Simulation summary

- ZrSiO4 [I41/amd], Na on Si's site: r²SCAN (remark: this charge state isn't settled) Bader charge on Na for defect charge state q = +3 0.87 e, Bader charge on Na for defect charge state q = +2 0.85 e, Bader charge on Na for defect charge state q = +1 0.85 e, Bader charge on Na for defect charge state q = 0 0.85 e, Bader charge on Na for defect charge state q = -3 0.85 e